Calculated properties

Task: estimate the DFT-PBE result for the (110) facet of Cu1 Ni2 Zn1 [Fm-3m] (4.0 Å thick film) (remark: doubtful: it includes the strain energy of another functional's geometry).
Answer: surface energy σ 1.52 J/m2

Q: What does WC give for the neutral calcium vacancy (V_Ca) in Ca1 Li1 N1 [Pnma] (24-atom host supercell)?
A: The total magnetization of the cell is 2 μ_B and the maximum site-projected spin moment is 0.187 μ_B.